1. Li₃AgCl₄ [R3̄m]: PET-OMat-S (machine-learned potential) cell volume per atom 18.4 Å³/atom
2. ordered CdSe₀.₅S₀.₅ [P4̄m2]: PBE+D3 B0 55 GPa
3. ordered W₀.₅Mo₀.₅Si₂ [I4₁/amd]: DFT-PBE (remark: doubtful: it includes the strain energy of another functional's geometry) enthalpy of formation -0.42 eV/atom
4. La₂Cu₂Cd [Cmmm], (100) face, slab thickness = 8.7 Å: SevenNet-l3i5 (machine-learned potential) surface energy 0.62 J/m²
5. ordered In₂Si₀.₅Ge₁.₅O₇ [R3̄m]: DFT-PBE density 6.575 g/cm³, average nearest-neighbour interatomic distance 1.938 Å, a 6.956 Å, c lattice constant 16.80 Å, mean bond length at the Ge site for 6-fold coordination 1.915 Å, mean bond length at the Si site for 6-fold coordination 1.813 Å
6. TaNbTe8 [P422]: PET-OMat-S (machine-learned potential) enthalpy of formation -0.30 eV/atom
7. LaMnAs [P4/nmm], (100) face, slab thickness = 6.0 Å: DFT-PBEsol surface energy 1.11 J/m²
8. ilmenite-type CdTiO₃, (101̄1) face, slab thickness = 8.7 Å: DFT-PBEsol EA 3.53 eV
9. ZrNiSn [I4̄m2], at a (001) biaxial strain of -1%: DFT-PBEsol a 4.249 Å, c lattice constant 6.095 Å
10. ordered Hf₀.₁₂₅Zr₀.₈₇₅N [C2/m], point defect Hᵢ (q = 0), 32-site supercell: DFT-PBE density of states within about 0.4 eV of the Fermi energy 0.329 states/eV per atom
11. WGeSi [I4mm], (100) face, slab thickness = 8.1 Å: DFT-PBEsol surface energy 2.55 J/m²
12. Ga₂AlNP₂ [Imm2], (100) face, slab thickness = 3.6 Å: DFT-PBEsol ionization energy 5.19 eV